| Compound | Case | Theory | Remark | Result |
|---|---|---|---|---|
| stack of α-In2Se3 (fourfold side up), α-In2Se3 (fourfold side down) and α-In2Se3 (fourfold side down) (bottom to top) in AcBbA BcCaB CaAbC stacking | stacking written from the bottom layer up, anion sites capitalized | LDA | not checked against measurements; rough, as the gap is nearly or fully closed | electrostatic potential step Δφ across the slab (vacuum above minus below) -729.3 mV; out-of-plane 2D polarization (positive upward) -6.457 pC/m |
| a bilayer of MoSSe (S-Mo-Se from the bottom) on WSe2 in AbA BaB stacking | sites lettered from the bottom, anions in capitals, strained to a common lattice | rev-vdW-DF2 in Quantum ESPRESSO on VASP's geometries | not checked against measurements; a Janus layer's step is sensitive to this code's pseudopotentials | electrostatic potential step Δφ across the slab (vacuum above minus below) 539.1 mV |